compound & space group & functional & EFG tensor eigenvalue V$_{zz}$ for Li [×10²¹ V/m²] & EFG asymmetry (Li) & Li quadrupolar coupling constant C$_{Q}$ (absolute value) [MHz] & highest Li NQR frequency [MHz] \\
\hline
LiRh$_{3}$ & Imm2 & r²SCAN & 0.12 & 0.01 & 0.115 & 0.058 \\